Simulation summary

Crystal  Case  Method  Remark  Result
W (110), bare  tetrakis(tert-butoxo)hafnium adsorbed on a full inhibitor layer of trimethoxy(propyl)silane (bound by Si(nPr)(OMe)3 → SiC5H13O2* + CH2O* + ½ H2; 2.0 per nm²), less one molecule per cell,, cell footprint 1.48 nm², gas pressure set to 10 Pa  transition-state theory on r2SCAN+rVV10  not checked against measurements; the reference layer relaxed to a lower form; with estimated vibrations  log10 of the fractional coverage of physisorbed or chemisorbed intact molecules in equilibrium with the gas at 250 °C, not counting reactions -5.4
reaction Hacac* → acac* + H* on Al/Rh-terminated RhAl(110)  Hacac: acetylacetone (enol), acac: acetylacetonate  harmonic transition-state theory on r2SCAN+rVV10//rev-vdW-DF2  the same calculation in rev-vdW-DF2 missed its lab check on barriers  log10 of the rate constant of the forward reaction in s⁻¹ at 200 °C 10.6; log10 of the rate constant of the forward reaction in s⁻¹ at 300 °C 11.2; log10 of the rate constant of the forward reaction in s⁻¹ at 400 °C 11.5; log₁₀(k_−1/s⁻¹), reverse step, per site with θ = 1 for each reacting adsorbate, T = 300 °C 3.4; log10 of the reactive sticking probability at 300 °C 0.0